Simulation summary

Crystal & System & Method & Remark & Result \\
\hline
P on Si's site near the interface of SiO2 on Si0.75Ge0.25(001) strained to Si & 1.1 Å into the amorphous SiO2 from interface 1, at a site bonded to 4 O & HSE06 & one site in one model; one charge is only metastable; this method missed its lab check; includes rebonding & total mass-weighted displacement, +1/-1 13.3 amu^½ Å \\
(2×1) Si(100) with Cl on every dimer atom, one each & etch step (*Si)2(*SiCl)SiCl + Cl(g) → (*Si)(*SiCl)SiCl2 + *Si• (Cl• breaking the Si-Si back bond; biaxially strained by -2%), 1.14 nm² cell & rev-vdW-DF2//r2SCAN+rVV10 & r2SCAN+rVV10 missed its lab check on barriers; a barrierless path may exist; a lower path may exist; its electronic state is in doubt; semilocal DFT tends to lower or remove radicals' barriers; the saddle may be that of another motion & E$_a$,rev (from an intermediate) 1.35 eV \\